Simulation summary

formula; space group; system; theory; remark; result
lanthanum iridium palladium germanide (La3Ir2Pd2Ge4); Immm, No. 71; 193Ir Mössbauer spectrum; r2SCAN meta-GGA; -; "quadrupolar splitting for Ir -0.31 mm/s; principal component of the electric field gradient at the iridium site -1.96 ×10²¹ V/m²; Ir quadrupolar asymmetry parameter η_Q 0.28"
cinnabar-type mercuric telluride; -; -; r²SCAN + spin-orbit coupling; The undoped crystal's own electrons and holes change the coefficient by 10 μV/K or more up to 10¹⁸ per cm³ at 600 K and up to 10¹⁹ at 900 K, and the second set's often at heavier doping and lower temperature too. Those values, of which some even have their sign reversed, hang on the gap, and on giving electrons and holes the same relaxation time. r2SCAN usually makes a gap too narrow. HSE06 gives these bands a gap of 0.89 eV; intrinsic Seebeck coefficient at 300 K -711 uV/K
Bi12SnO20; I23; Mn on Sn's site; r²SCAN with HSE06 band edges; -; "E(3+/2+) - E_VBM 0.57 eV; E_CBM - E(1+/2−) 1.06 eV"
alpha-sodium trioxovanadate(V); -; T/K = 300; r2SCAN meta-GGA; -; "κ_L along a 1.6 W m⁻¹ K⁻¹; lattice contribution to the b-axis thermal conductivity 1.2 W m⁻¹ K⁻¹; lattice part of the thermal conductivity along c 3.6 W m⁻¹ K⁻¹"
RbZn2(HPO4)(PO4); P-1, No. 2; T/K = 300; r2SCAN meta-GGA; -; "κ_L along a 1.1 W m⁻¹ K⁻¹; lattice contribution to the b-axis thermal conductivity 1.1 W m⁻¹ K⁻¹; lattice part of the thermal conductivity along c 1.0 W m⁻¹ K⁻¹"
Mn2Ni4GaAl; P4/mmm; -; r2SCAN meta-GGA; -; universal anisotropic index 3.5
Ca2AuSi; P21/m; -; r2SCAN meta-GGA; -; "principal component of the electric field gradient at the gold site 44.8 ×10²¹ V/m²; Au quadrupolar asymmetry parameter η_Q 0.93; Au quadrupolar coupling constant C_Q (absolute value) 592 MHz; highest nuclear quadrupole resonance frequency of gold 336 MHz"
magnesium manganese cobalt carbide (MgMnCo2C); P4/mmm, No. 123; -; r²SCAN + spin-orbit coupling; -; "magnetocrystalline anisotropy coefficient -1.15 MJ/m³; magnetocrystalline anisotropy energy -0.14 meV per magnetic atom"
Al0.8La0.2O1.5/4H-SiC interface; -; -; r2SCAN meta-GGA; a learned potential made the glass; "gate dielectric density 3.713 g/cc; ε_inf (insulator) 2.930"
Mn4P6N12S; I-43m, No. 217; T/K = 300; r2SCAN meta-GGA; -; "ω at 50% κ_ph accumulation 61 cm⁻¹; ω at 90% κ_ph accumulation 142 cm⁻¹"
rubidium americium oxide (Rb2AmO3); C2/m, No. 12; -; r2SCAN meta-GGA; -; Am local moment 4.71 Bohr magnetons
YAu2Al; P63/mmc; 197Au Mössbauer spectrum; r2SCAN meta-GGA; -; "quadrupolar splitting for Au 0.44 mm/s; principal component of the electric field gradient at the gold site 4.11 ×10²¹ V/m²; Au quadrupolar asymmetry parameter η_Q 0.00"
europium platinum boride (Eu3Pt7B2); R-3m, No. 166; -; r2SCAN meta-GGA; -; lowest volume plasmon energy E_p 22.19 eV
iron indium sulfide (Fe3In2S2); R-3m, No. 166; -; r²SCAN + spin-orbit coupling; -; "magnetocrystalline anisotropy coefficient 0.53 MJ/m³; magnetocrystalline anisotropy energy 0.13 meV per magnetic atom; anisotropy field 1.9 T; magnetic hardness parameter 1.16; theoretical (BH)_max 97 kJ/m³"
SrMgAu2Ge; Imm2; -; r2SCAN meta-GGA; -; daylight transmission at 10 nm thickness 32 %
cerium gold antimonide (Ce3Au2Sb3); P6_3/mmc, No. 194; -; r²SCAN+rVV10; -; "principal component of the electric field gradient at the gold site -6.73 ×10²¹ V/m²; Au quadrupolar asymmetry parameter η_Q 0.01; Au quadrupolar coupling constant C_Q (absolute value) 89.0 MHz; highest nuclear quadrupole resonance frequency of gold 44.5 MHz"
rock-salt manganese(II) telluride; -; -; r²SCAN + spin-orbit coupling; -; "μ_orb of Mn (spins ∥ [1 1 −1]) 0.026 Bohr magnetons; μ_orb of Mn (spins ∥ [1 −1 0]) 0.028 Bohr magnetons"
barium calcium tungstate; I4/m, No. 87; Ca antisite on the Ba site (CaBa), growth conditions giving the lowest defect formation energy; r²SCAN with HSE06 band edges; -; "E_form at the VBM (q = +1) -0.04 eV; E_form at the VBM (q = 0) 0.82 eV"
intermetallic MgPtAuIn; P4mm, No. 99; -; r2SCAN meta-GGA; -; "principal component of the electric field gradient at the platinum site -1.94 ×10²¹ V/m²; Pt quadrupolar asymmetry parameter η_Q 0.00"
Cu2HgSiTe2Se2; Fmm2, No. 42; -; r²SCAN+rVV10; -; "r.m.s. amplitude of vibration of copper parallel to the a axis at 298 K 0.134 angstrom; root-mean-square displacement of copper atoms along b at 298 K 0.138 angstrom; rms vibrational amplitude of copper in the c direction at 298 K 0.144 angstrom; r.m.s. amplitude of vibration of mercury parallel to the a axis at 298 K 0.211 angstrom; root-mean-square displacement of mercury atoms along b at 298 K 0.131 angstrom; rms vibrational amplitude of mercury in the c direction at 298 K 0.159 angstrom"
intermetallic Ta4FePt; P4/mcc, No. 124; -; r2SCAN meta-GGA; -; "principal component of the electric field gradient at the platinum site -10.0 ×10²¹ V/m²; Pt quadrupolar asymmetry parameter η_Q 0.00"
cesium sodium manganese bromide (Cs2NaMnBr6); P-3m1, No. 164; -; HSE06 hybrid DFT; -; theoretical band gap 0.3 eV
lithium cerium sulfide (Li5Ce3S8); R-3m, No. 166; -; HSE06 hybrid DFT; -; maximum absolute local magnetic moment on Ce (atomic-sphere integration) 0.98 Bohr magnetons
TcOs; P-6m2; 189Os Mössbauer spectrum; r2SCAN meta-GGA; -; "quadrupole coupling eQV_zz at the Os site -3.58 mm/s; principal component of the electric field gradient at the osmium site -5.03 ×10²¹ V/m²; Os quadrupolar asymmetry parameter η_Q 0.00"